Simulation summary

| Formula | System | Method | Remark | Result |
|---|---|---|---|---|
| clean β-Ga₂O₃(010) surface | band of the symmetric Si-C stretch of CH3 bonded to Si (one mode per cell) at the reacting site after the step SiMe3(NMe2) → SiMe3* + NMe2*, 1.4 nm² surface cell | r2SCAN+rVV10 | the product may have lower forms | average interatomic distance in the bonds that stretch 1.867 Å; bond-projected interatomic force constant in Cartesian coordinates 14.8 eV/Å² |
| pristine Ru(0001) | band of the antisymmetric C-H stretch of CH2 bonded to C and three Ru (one mode per cell) at the reacting site before the step Et* → CH2=CH2* + H* (earlier: Et is adsorbed alone), 1.0 nm² surface cell | GGA-PBEsol | - | average interatomic distance in the bonds that stretch 1.182 Å |
| β-Si3N4(0001) with 6.0 NH2 and 6.0 NH per nm² | band of the Si-C stretch of CH3 bonded to Si (mixed with the skeletal bend at Si bonded to C and three N; symmetric Si-N stretch of NH bonded to two Si; the higher in wavenumber of 2 such; one mode per cell) at the reacting site after the step N-H* + SiMe2(NMe2)2 → N-SiMe(NMe2)2* + CH4, 1.5 nm² cell | r2SCAN+rVV10 | the product may have lower forms | average interatomic distance in the bonds that stretch 1.871 Å; bond-projected interatomic force constant in Cartesian coordinates 14.3 eV/Å²; fraction of the band's vibrational character from the assigned motion 32 % |
| Si(111)–OH at 100% coverage of the Si atop sites | band of the O-H stretch of weakly hydrogen-bonded OH bonded to Si (one mode per cell) at the reacting site after the step O-H* + HfCl4 → O-HfCl3* + HCl, 1.2 nm² surface cell | GGA-PBEsol | an idealized termination; the product may have lower forms | average interatomic distance in the bonds that stretch 0.988 Å |
| zinc-blende ZnS(110) with 1 ML of H₂S (one per surface Zn), one-third dissociated into SH and H | band of the S-H stretch of hydrogen-bonded SH2 bonded to Zn (one mode per cell) at the reacting site before the step S-H* + SiMe3(NMe2) → S-SiMe3* + HNMe2, 1.2 nm² surface cell | GGA-PBEsol | - | average interatomic distance in the bonds that stretch 1.404 Å |
| amorphous InGaZnO4 with 6.9 OH per nm² | band of the Hf-O stretch of O bonded to Hf and two Zn (mixed with the symmetric Zn-O stretch of O bonded to Hf and two Zn; one mode per cell) at the reacting site before the step O-HfCl3* + H2O → O-HfCl2(OH)* + HCl (earlier: HfCl4 binds at O-H and loses Cl as HCl), 1.2 nm² cell | r2SCAN+rVV10 | one small patch, and a learned potential made the glass; other bonds also changed, which the equation doesn't show | average interatomic distance in the bonds that stretch 1.923 Å; bond-projected interatomic force constant in Cartesian coordinates 20.8 eV/Å²; fraction of the band's vibrational character from the assigned motion 73 % |
| Ir(111) with fcc-site O at one-quarter-monolayer coverage in a (2×2) arrangement | band of the Ru-O stretch of O bonded to two Ir and Ru (one mode per cell) at the reacting site after the step RuCp2 → Ru(C5H5)* + C5H5*, 1.0 nm² surface cell | rev-vdW-DF2 | the product may have lower forms | average interatomic distance in the bonds that stretch 1.987 Å |
| pristine Al(111) | band of the Mo-F stretch of F bonded to Al and Mo (mixed with the Al-F stretch of F bonded to Al and Mo; the highest in wavenumber of 3 such; one mode per cell) at the reacting site after the step MoF6 → MoF5* + F*, 1.1 nm² surface cell | r2SCAN+rVV10 | the product may have lower forms | average interatomic distance in the bonds that stretch 2.069 Å; bond-projected interatomic force constant in Cartesian coordinates 9.1 eV/Å² |
| hydroxylated monoclinic HfO₂(001) slab carrying 7.6 bridging OH groups per square nanometer | band of the O-H stretch of hydrogen-bonded OH bonded to two Hf (the lower in wavenumber of 2 such; one mode per cell) at the reacting site after the step O-H* + (O)2HfCl2* → (O)3HfCl* + HCl (earlier: HfCl4 binds at O-H and loses Cl as HCl, then the grafted group loses Cl as HCl to another O-H; one surface proton had also moved), 1.1 nm² surface cell | GGA-PBEsol | the product may have lower forms | average interatomic distance in the bonds that stretch 1.036 Å |
| pristine Rh(111) | band of the symmetric C-H stretch of CH3 bonded to C (the higher in wavenumber of 2 such; one mode per cell) at the reacting site after the step ZnEt2 → ZnEt* + Et*, 1.0 nm² surface cell | rev-vdW-DF2 | the product may have lower forms | average interatomic distance in the bonds that stretch 1.105 Å |
| Ge(100)-(2×1), with one SH and one H on each dimer, and every SH on the same side of the row | band of the antisymmetric Hf-Cl stretch of Cl bonded to Hf (one mode per cell) at the reacting site after the step S-H* + HfCl4 → S-HfCl3* + HCl, 1.3 nm² cell | GGA-PBEsol | the product may have lower forms | average interatomic distance in the bonds that stretch 2.379 Å |
| α-cristobalite SiO₂(101) slab bearing 4.9 single silanols (≡Si-OH) per square nanometer of surface | band of the Hf-O stretch of OH bonded to Hf (mixed with the bend of OH bonded to Hf; the 3rd highest in wavenumber of 3 such; 2 modes per cell) at the reacting site before the step Hf-O-H* + ZnEt2 → Hf-O-ZnEt* + C2H6 (earlier: HfCl4 binds at O-H and loses Cl as HCl, then H2O replaces the grafted group's Cl with OH, releasing HCl (three times)), 1.6 nm² surface cell | r2SCAN+rVV10 | - | average interatomic distance in the bonds that stretch 2.016 Å; bond-projected interatomic force constant in Cartesian coordinates 15.1 eV/Å²; fraction of the band's vibrational character from the assigned motion 61 % |
| NH₂/H-terminated GaN(101̄0) (one NH₂ on each surface Ga, one H on each surface N) | band of the N-H stretch of hydrogen-bonded NH2 bonded to Ga (one mode per cell) at the reacting site after the step N-H* + SiMe3(NMe2) → N-SiMe3* + HNMe2, 1.0 nm² surface cell | GGA-PBEsol | another conformer than in r2SCAN+rVV10; the product may have lower forms | average interatomic distance in the bonds that stretch 1.034 Å |
| pristine Mo(110) | band of the Si-Cl stretch of Cl bonded to Si (mixed with the symmetric Mo-Si stretch of Si bonded to Cl and three Mo; one mode per cell) at the reacting site after the step SiH2Cl2 → SiH2Cl* + Cl*, 1.1 nm² surface cell | rev-vdW-DF2 | the product may have lower forms | average interatomic distance in the bonds that stretch 2.071 Å |
| pristine Co(0001) | band of the Mo-O stretch of O bonded to two Co and Mo (one mode per cell) at the reacting site after the step MoO2Cl2 → MoOCl2* + O*, 0.8 nm² surface cell | rev-vdW-DF2 | the product may have lower forms | average interatomic distance in the bonds that stretch 1.815 Å |
| Si₀.₅Ge₀.₅(001)-2×1 (clean) | band of the Si-H stretch of SiH bonded to two Ge and Si (one mode per cell) at the reacting site after the step BH3(g) → BH2* + H* (at the two atoms of one dimer (bare Si and bare Si)), 2.5 nm² surface cell | r2SCAN+rVV10 | the product may have lower forms | average interatomic distance in the bonds that stretch 1.499 Å; bond-projected interatomic force constant in Cartesian coordinates 15.4 eV/Å² |
| (0001)-oriented α-Al₂O₃ with a hydroxylated surface (15.3 bridging OH sites/nm²) | band of the symmetric C-H stretch of CH2 bonded to C and Ru (2 modes per cell) at the reacting site after the step Ru(dmbd)(CO)3 → Ru(dmbd)(CO)2* + CO (dmbd = 2,3-dimethylbutadiene), 1.4 nm² surface cell | GGA-PBEsol | the product may have lower forms | average interatomic distance in the bonds that stretch 1.099 Å |
| clean hexagonal La₂O₃(0001) | band of the antisymmetric C-H stretch of CH3 bonded to Si (the higher in wavenumber of 2 such; one mode per cell) at the reacting site after the step SiMe3(NMe2) → SiMe3* + NMe2*, 1.2 nm² surface cell | r2SCAN+rVV10 | the product may have lower forms | average interatomic distance in the bonds that stretch 1.092 Å; bond-projected interatomic force constant in Cartesian coordinates 30.5 eV/Å² |
| pristine Cu(111) | band of the Ru-O stretch of O bonded to Ru (one mode per cell) at the reacting site after the step RuO4 → RuO3* + O*, 0.9 nm² surface cell | GGA-PBEsol | the product may have lower forms | average interatomic distance in the bonds that stretch 1.665 Å |